According to r2SCAN+D3(BJ), a freestanding sheet of Nb$_{2}$Se$_{3}$ in P3m1, No. 156 (3 ML) has a density of electronic states g(E) within roughly 0.2 eV on either side of the Fermi level of 0.458 states/eV per atom.
According to HSE06, the (010) face of GaCuZr in Pnma, No. 62 (slab thickness = 6.2 Å) has a density of electronic states g(E) within roughly 0.2 eV on either side of the Fermi level of 0.678 states/eV per atom.
At the r²SCAN level, the (001) face of PdFeSb$_{4}$ in P2$_{1}$/c, No. 14 (slab thickness = 12.8 Å) shows a density of electronic states g(E) within roughly 0.2 eV on either side of the Fermi level of 0.484 states/eV per atom.
According to GAM, the (100) face of SnAu$_{3}$In in Pmmn, No. 59 (slab thickness = 11.1 Å) (remark: doubtful) has a density of electronic states g(E) within roughly 0.2 eV on either side of the Fermi level of 0.464 states/eV per atom.
According to r²SCAN, the (10$\bar{1}$0) face of Al$_{3}$Au$_{2}$RhHf$_{3}$ in P$\bar{6}$2m, No. 189 (slab thickness = 5.8 Å) has a density of electronic states g(E) within roughly 0.2 eV on either side of the Fermi level of 0.736 states/eV per atom.
At the vdW-DF level, Al$_{2}$GaMg$_{2}$ in P2/m, No. 10 shows a density of electronic states g(E) within roughly 0.2 eV on either side of the Fermi level of 0.384 states/eV per atom.
At the HSEsol level, a film, in (110) orientation, of Au$_{5}$Y$_{4}$La (approximately 10 Å thick, with Ag on the outermost Au sites) (remark: doubtful) shows a density of electronic states g(E) within roughly 0.2 eV on either side of the Fermi level of 0.765 states/eV per atom.
At the LDA level, the (100) surface of Pt4Si in P4/nmm (7.9 Å film) (remark: doubtful) shows a density of electronic states g(E) within roughly 0.2 eV on either side of the Fermi level of 0.757 states/eV per atom.
At the HSE06 level, the (11$\bar{2}$0) face of Zn$_{4}$Rh$_{2}$GeSi in P$\bar{6}$m2, No. 187 (slab thickness = 10.2 Å) (remark: doubtful: the cells may differ in a second way, such as a distortion that only some of them made, so their differences needn't come from the stated change) shows a density of electronic states g(E) within roughly 0.2 eV on either side of the Fermi level of 0.253 states/eV per atom.
At the r2SCAN+SOC level, the (10-10) surface of PdPtGe in P63mc (14.2 Å film) shows a density of electronic states g(E) within roughly 0.2 eV on either side of the Fermi level of 0.379 states/eV per atom.
According to HSE06, the (11$\bar{2}$0) face of Ga$_{3}$AuSc$_{2}$ in P3m1, No. 156 (slab thickness = 8.6 Å) has a density of electronic states g(E) within roughly 0.2 eV on either side of the Fermi level of 0.459 states/eV per atom.
At the r²SCAN level, the (11-20) surface of SrHfB2C2 in No. 164 (4.4 Å thin film) shows a density of electronic states g(E) within roughly 0.2 eV on either side of the Fermi level of 0.474 states/eV per atom.
At the PBEsol level, the (110) face of ZnCoTi$_{2}$ in P4/mmm, No. 123 (slab thickness = 6.3 Å) shows a density of electronic states g(E) within roughly 0.2 eV on either side of the Fermi level of 1.030 states/eV per atom, a spin polarization ratio near the Fermi energy of 13.56 % and a maximum local spin moment of 0.813 μ_B.
At the GAM level, the (100) face of SnPd$_{2}$U$_{2}$ in P4/mbm, No. 127 (slab thickness = 7.4 Å) shows a density of electronic states g(E) within roughly 0.2 eV on either side of the Fermi level of 2.188 states/eV per atom, a spin polarization ratio near the Fermi energy of 82.28 % and a maximum local spin moment of 3.067 μ_B.
At the HSE06 level, the (100) surface of Zr8Au in I4/mmm (9.6 Å film) shows a density of electronic states g(E) within roughly 0.2 eV on either side of the Fermi level of 0.871 states/eV per atom.
According to HSE06, the (100) face of CrMoW in P4/nmm, No. 129 (slab thickness = 7.6 Å) has a density of electronic states g(E) within roughly 0.2 eV on either side of the Fermi level of 0.576 states/eV per atom.
At the r2SCAN+rVV10 level, the (100) surface of Ni3Si in I4/mmm (8.7 Å film) shows a density of electronic states g(E) within roughly 0.2 eV on either side of the Fermi level of 1.042 states/eV per atom.
According to r²SCAN, the (110) face of CuRh$_{4}$ in I4/m, No. 87 (slab thickness = 8.4 Å) has a density of electronic states g(E) within roughly 0.2 eV on either side of the Fermi level of 1.516 states/eV per atom.
At the PBEsol level, a freestanding sheet of Ge$_{2}$Si$_{3}$C$_{5}$ in Imm2, No. 44 (thickness 1 layer) shows a density of electronic states g(E) within roughly 0.2 eV on either side of the Fermi level of 0.126 states/eV per atom.
At the r²SCAN level, the (100) face of WTaN in P4/nmm, No. 129 (slab thickness = 9.2 Å) shows a density of electronic states g(E) within roughly 0.2 eV on either side of the Fermi level of 0.497 states/eV per atom.
At the PBEsol level, a film, in (100) orientation, of cobalt distannide (CoSn$_{2}$) (approximately 13 Å thick, with Ge on the outermost Sn sites) shows a density of electronic states g(E) within roughly 0.2 eV on either side of the Fermi level of 0.642 states/eV per atom.
At the vdW-DF3-opt2 level, the (110) surface of Ru2NiCu in P4/mmm (9.0 Å film) shows a density of electronic states g(E) within roughly 0.2 eV on either side of the Fermi level of 1.418 states/eV per atom.
At the HSE06+D3(BJ) level, a freestanding sheet of Ni$_{3}$IrSe$_{8}$ in P$\bar{3}$m1, No. 164 (3 ML) shows a density of electronic states g(E) within roughly 0.2 eV on either side of the Fermi level of 0.170 states/eV per atom.
At the HSE06 level, a (001) film of Li2CuSn2 (about 10 Å thick, with In for the outermost Li) (remark: doubtful) shows a density of electronic states g(E) within roughly 0.2 eV on either side of the Fermi level of 0.373 states/eV per atom.
According to HSE06, the (100) face of Ba$_{2}$As in I4/mmm, No. 139 (slab thickness = 12.3 Å) has a density of electronic states g(E) within roughly 0.2 eV on either side of the Fermi level of 0.602 states/eV per atom.
At the r²SCAN level, the (11$\bar{2}$0) face of MoTi$_{3}$C$_{4}$ in R$\bar{3}$m, No. 166 (slab thickness = 7.6 Å) shows a density of electronic states g(E) within roughly 0.2 eV on either side of the Fermi level of 0.348 states/eV per atom.
According to HSE06, Ir$_{2}$FeTi$_{3}$ in P4/mmm, No. 123 has a density of electronic states g(E) within roughly 0.2 eV on either side of the Fermi level of 0.395 states/eV per atom.
At the HSE06 level, the (11$\bar{2}$0) face of Al$_{2}$Mo$_{4}$WTa in R$\bar{3}$m, No. 166 (slab thickness = 8.9 Å) shows a density of electronic states g(E) within roughly 0.2 eV on either side of the Fermi level of 0.696 states/eV per atom.
According to LDA, the (101) face of GaFe$_{2}$Ti$_{3}$ in P4/mmm, No. 123 (slab thickness = 8.3 Å) has a density of electronic states g(E) within roughly 0.2 eV on either side of the Fermi level of 0.855 states/eV per atom.
At the PBEsol level, the (001) face of AgPt$_{4}$ in C2/m, No. 12 (slab thickness = 17.9 Å) shows a density of electronic states g(E) within roughly 0.2 eV on either side of the Fermi level of 1.489 states/eV per atom.
At the HSE06 level, the (110) surface of BaSrMgIn in F-43m (5.8 Å film) shows a density of electronic states g(E) within roughly 0.2 eV on either side of the Fermi level of 0.770 states/eV per atom.
According to HSE06, a (11-20) film of HgSnBi2 (about 9 Å thick ({110} on the underlying cubic axes), with Cd for the outermost Hg) (remark: doubtful) has a density of electronic states g(E) within roughly 0.2 eV on either side of the Fermi level of 0.483 states/eV per atom.